{"formula": "monoclinic HfO₂(1̄11) bearing 2.3 terminal OH and 2.3 bridging OH per nm² (hydroxylated)", "case": "reaction O-H* + O-SiH(NMe2)2* → (O)2SiH(NMe2)* + HNMe2 (later ligand exchange; following O-H* + SiH(NMe2)3 → O-SiH(NMe2)2* + HNMe2; the grafted Si is bonded to one O of the surface), simulation cell of area 1.31 nm²", "xc": "r2SCAN+rVV10", "remark": "this method missed its lab check on barriers; a higher saddle may lie on the way; other bonds change too; the by-product is still bonded", "transition-state energy relative to the adsorbed products [eV]": 0.14}
{"formula": "hydroxylated monoclinic ZrO2(-111), with 4.5 bridging OH per nm²", "case": "reaction (O)2Zr(NMe2)2* + H2O → (O)2Zr(NMe2)(OH)* + HNMe2 (co-reactant's ligand exchange; following O-H* + Zr(NMe2)4 → O-Zr(NMe2)3* + HNMe2 and then O-H* + O-Zr(NMe2)3* → (O)2Zr(NMe2)2* + HNMe2; the grafted Zr is bonded to four O of the surface), 1.33 nm² cell", "xc": "ωB97M-V//r2SCAN+rVV10", "remark": "r2SCAN+rVV10 missed its lab check on barriers; a higher saddle may lie on the way; the saddle covers only a later part of the step; the saddle covers only part of the step", "barrier for the back reaction out of an intermediate [eV]": 0.37}